DFT results

SrCa4CdS6 in C2/m was studied in HISS+SOC, where its computed band gap equals 4.19 eV.